Computed values

- ordered AlP0.4As0.6 in Imm2: OFR2 average volume per atom 21.7 Å^3/atom
- LaPtSbO6 in P312: DFT (PBEsol) average volume per atom 13.8 Å^3/atom